α-BiFeO₃, +2.25% (0001) biaxial strain, out-of-plane dimension fixed / r2SCAN / net moment: 0.00 μB/atom; vs experiment: BiFeO3 (perovskite): saturation moment per atom = 0.01 μB (in a saturating field, 5 K, weak ferromagnetism of canted antiferromagnet, epitaxial film, SQUID magnetometry)